Computed values

At the transition-state theory on r2SCAN+rVV10 level, (ethylcyclopentadienyl)(pyrrolyl)ruthenium adsorbed on methylated amorphous SiO2 (a model of SiOCH), with 2.8 Si-CH3 and 1.4 OH per nm² (1.45 nm² cell, gas at 10 Pa) (remark: not checked against measurements; one patch of a glass that a learned potential made; the slab may have a lower form) shows a log10 of the equilibrium site occupancy (fraction of sites) by the intact molecule at 250 °C, neglecting reactions of -5.0.